DFT results

Task: estimate the PBEsol on r²SCAN+rVV10 geometries result for a free-standing (111) film of 5 cation layers cut from cubic (Fm-3m) HfO2 (at +3% biaxial strain, bare, held to its symmetry) (remark: not checked against measurements).
Answer: E_rel of the parent bulk at equal strain (ref. unstrained bulk m-phase, P21/c) 257.3 meV per cation

Q: What does PBEsol on r²SCAN geometries give for slip by 1/2[1-10] on (110) in ZnTe (zinc telluride) (F-43m) (remark: not checked against measurements)?
A: The unstable stacking fault energy γ_usf with relaxation only normal to the slip plane is 869 mJ/m².

Task: estimate the HSE06 on r²SCAN+rVV10 geometries result for tetragonal (P42/nmc) Hf0.5Zr0.5O2 with Er on 18.8% of the cation sites and compensating vacancies on 4.69% of the O sites (stress-free, one quasi-random Hf13Zr13Er6O61 cell) (remark: not checked against measurements; the polar phase is strongly distorted; a more distorted form of the stress-free polar phase is lower; the tetragonal cell is distorted, and is tetragonal only on average; nearer to cubic than to tetragonal; 4f levels left out).
Answer: highest occupied level relative to that of the polar Pca2_1 phase, aligned at the anions -0.03 eV and CBM relative to the polar Pca21 phase's CBM, anion-aligned 0.15 eV

Task: estimate the r²SCAN+rVV10 result for a free-standing (110) film of 8 cation layers cut from zinc blende (F-43m) GaN (indexed on a 4.5 × 4.5 × 4.5 Å cell, bare) (remark: not checked against measurements).
Answer: bond length averaged over cation layer 1 as counted from each of the two surfaces 1.868 Å, bond length averaged over cation layer 2 as counted from each of the two surfaces 1.949 Å, bond length averaged over cation layer 3 as counted from each of the two surfaces 1.954 Å and bond length averaged over cation layer 4 as counted from each of the two surfaces 1.948 Å